r²SCAN run on Mg3Y3AuCu2 (P-62m), (10-10) surface, 6.4 Å film finished: surface formation energy = 1.3 J/m²
optPBE-vdW run on (10-10)-oriented Zr₃O surface (R-3c), 8.1 Å thick finished: E_vac − EF = 3.4 eV
GGA-PBEsol run on titanium digermanide, (0001)-oriented film, ~11 Å thick, outermost Ti replaced by Ta finished: N(E) within ~0.2 eV of EF = 0.753 states/eV per atom
r²SCAN run on (010)-oriented CrTiHf₂C₄ surface (C2/m), 6.3 Å thick finished: N(E) within ~0.2 eV of EF = 0.375 states/eV per atom, spin polarisation near the Fermi level = 8.34 %, maximum local spin moment = 1.517 Bohr magnetons